First-principles data

| compound | case | method | remark | Bader charge of the reacting Si atom at the transition state [e] | Bader charge of the reacting O atom at the transition state [e] | Bader charge of the reacting Hf atom at the transition state [e] | Bader charge of the reacting Cl atom at the transition state [e] |
|---|---|---|---|---|---|---|---|
| OH-terminated amorphous SiO2 (4.1 OH nm⁻²) | reaction [CH3O3S]* + HfCl4 → Cl* + [CH3O3S]HfCl3 at a full inhibitor layer of methanesulfonic acid (bound by MeSO3H + OH* → CH3SO3* + H2O; 3.4 per nm²), less one molecule per cell,, 1.45 nm² cell | r2SCAN+rVV10 | an unconfirmed saddle; one patch of a glass that a learned potential made; the slab has a lower form | 3.30 | -1.49 | 2.58 | -0.67 |